* self-trapped holes (a peroxide at charge +2) in amorphous InGaZnO4 of low density (5.53 g/cm³), on atoms within a few Å of an O site at the top of the valence band, originally bonded to Ga at 1.84 Å, Zn at 1.87 Å, Zn at 1.91 Å: HISS (remark: a learned potential made the glass; not checked against measurements, and a related check on crystals missed; a single hole may be bound too weakly; one site in one model) effective correlation energy U -0.42 eV